Computed values

formula & case & method & remark & result \\
\hline
gaseous TiClBr & name: bromochlorotitanium & ωB97M-V//ωB97X-D3(BJ) & a ground state's spin is unsure; the ion may have a lower form & Ti 3d weight in the excess-electron MO of the relaxed anion 94 %; rms radius of the added electron's orbital at the anion equilibrium geometry 1.1 Å \\
gaseous TiCl2(OH)2 & name: dichlorodihydroxotitanium & ωB97M-V//ωB97X-D3(BJ) & - & Ti 3d weight in the excess-electron MO of the relaxed anion 76 %; Cl 3p weight in the excess-electron MO of the relaxed anion 12 %; proportion of the additional electron's orbital in the relaxed negative ion not described by the free atoms' occupied shells 9 %; rms radius of the added electron's orbital at the anion equilibrium geometry 1.3 Å \\
gaseous TiCl3(OPh) & name: trichloro(phenoxo)titanium & ωB97M-V//ωB97X-D3(BJ) & - & Ti 3d weight in the excess-electron MO of the relaxed anion 73 %; Cl 3p weight in the excess-electron MO of the relaxed anion 15 %; proportion of the additional electron's orbital in the relaxed negative ion not described by the free atoms' occupied shells 9 %; rms radius of the added electron's orbital at the anion equilibrium geometry 1.3 Å \\
gaseous TiCpH2 & name: (cyclopentadienyl)dihydridotitanium & ωB97M-V//ωB97X-D3(BJ) & - & Ti 3d weight in the excess-electron MO of the relaxed anion 92 %; C 2p weight in the excess-electron MO of the relaxed anion 6 %; rms radius of the added electron's orbital at the anion equilibrium geometry 1.3 Å \\